Calculated properties

At the rev-vdW-DF2 level, the elementary step cyclo[C(CH$_{2}$CH$_{3}$)(SiCl$_{2}$)CHCHCHCH]* → cyclo[C(CH$_{2}$CH$_{3}$)(SiCl)CHCHCHCH]* + Cl* on the Co/Si-terminated CoSi$_{2}$(110) surface shows a transition-state Si–Cl bond length for the bond being broken of 2.89 angstrom, an abs(ν$_{imag}$) at the TS, rigid slab of 59 cm-1, a net charge on the adsorbate at the saddle point (Bader partitioning) of -1.41 e and a zero-point vibrational energy correction to the forward reaction barrier of -0.03 eV.